Computed values

We ran rVV10 on a two-dimensional structure of BSe (P-3m1) (2-layer-thick film) and found that its electron effective mass m* is 0.33 mₑ.
When Nb5Mo (Cmmm) is calculated with SG4, the density of states within about 0.2 eV of the Fermi energy is 1.176 states/eV per atom.
When In2Ga3As3Sb2 (Cm) is calculated with r2SCAN meta-GGA, the closest atom–atom distance is 2.461 Å.
We ran r²SCAN+D3(BJ)-ATM on a neutral Ag vacancy in BeAgVO4 (I-4) (35-atom cell) and found that its calculated max. energy gap near E_F is 2.557 eV and its calculated HOMO-LUMO energy gap ΔE_HL is 0.000 eV.
We ran DFT-LDA on a (100) film of Ti3Ru4Al (about 9 Å thick ({110} on the underlying cubic axes)) and found that its density of states within about 0.2 eV of the Fermi energy is 0.689 states/eV per atom.
When Mo-site Ge in hexagonal MoSi2 (sublattice concentration 1/9) is calculated with r2SCAN meta-GGA (remark: doubtful: the result may have an error that comes from the set-up or the analysis), the ⟨d_NN⟩ (dopant site, 10-fold coordination) is 2.672 Å.
When Na4NiPdCr2F14 (C2/m) is calculated with r2SCAN meta-GGA, the maximum site-projected spin moment is 2.397 μB.
When Sn-site Pb in stannite Cu2MnSnSe4 (sublattice concentration 1/4) is calculated with AM05 (remark: doubtful: it includes the strain energy of another functional's geometry), the ΔE_sub is 0.30 eV.